| formula | space group | functional | result |
|---|---|---|---|
| BaCuF4 | P4/mbm | SevenNet-l3i5 (machine-learned potential) | G_VRH 18.02 GPa; modulus of elasticity (Hill average) 48.69 GPa; Poisson's ratio (Voigt–Reuss–Hill average) 0.351; speed of sound (longitudinal, polycrystalline) 4.166 km/s; vt (polycrystal) 1.995 km/s; ΘD (elastic) 260.1 K |
| ordered Hg₀.₅Cd₀.₅S₀.₅Se₀.₅ | Pmm2 | DFT (r2SCAN) | G_VRH 14.76 GPa; modulus of elasticity (Hill average) 40.66 GPa; Poisson's ratio (Voigt–Reuss–Hill average) 0.377; speed of sound (longitudinal, polycrystalline) 3.418 km/s; vt (polycrystal) 1.519 km/s |
| Hf2TaNbGe2 | Immm | PET-OMAD-S (machine-learned potential) | G_VRH 65.34 GPa; modulus of elasticity (Hill average) 170.8 GPa; Poisson's ratio (Voigt–Reuss–Hill average) 0.307; speed of sound (longitudinal, polycrystalline) 4.418 km/s; vt (polycrystal) 2.333 km/s; ΘD (elastic) 296.9 K |
| LaPdAl4Ge2 | R-3m | SevenNet-l3i5 (machine-learned potential) | G_VRH 24.47 GPa; modulus of elasticity (Hill average) 67.24 GPa; single-crystal elastic constant C11 128.9 GPa; single-crystal elastic constant C12 73.40 GPa; single-crystal elastic constant C13 68.07 GPa; single-crystal elastic constant C33 123.3 GPa |
| Li₂TlP | Fm3̄m | MACE-MPA-0 (machine-learned potential) | G_VRH 6.02 GPa; modulus of elasticity (Hill average) 17.32 GPa; single-crystal elastic constant C11 75.90 GPa; single-crystal elastic constant C12 33.60 GPa; single-crystal elastic constant C44 1.64 GPa; Poisson's ratio (Voigt–Reuss–Hill average) 0.440 |
| Li₂LaBiS₄ | P2/m | PET-MAD-S 1.6+D3(BJ) (machine-learned potential) | G_VRH 25.43 GPa; modulus of elasticity (Hill average) 65.10 GPa; maximum phonon frequency at Γ (simulation cell) 281.3 cm^-1; Poisson's ratio (Voigt–Reuss–Hill average) 0.280; speed of sound (longitudinal, polycrystalline) 4.211 km/s; vt (polycrystal) 2.328 km/s |
| ordered Sc₀.₅In₀.₂₅Al₀.₂₅N | R3̄m | PET-OMAD-S (machine-learned potential) | G_VRH 116.0 GPa; modulus of elasticity (Hill average) 292.6 GPa; single-crystal elastic constant C11 384.6 GPa; single-crystal elastic constant C12 125.9 GPa; single-crystal elastic constant C13 102.3 GPa; single-crystal elastic constant C33 409.4 GPa |
| Li₄SrSb₂ | R3̄m | PET-MAD-S 1.6 (machine-learned potential) | G_VRH 25.76 GPa; modulus of elasticity (Hill average) 60.20 GPa; single-crystal elastic constant C11 75.90 GPa; single-crystal elastic constant C12 11.60 GPa; single-crystal elastic constant C13 8.27 GPa; single-crystal elastic constant C33 65.40 GPa |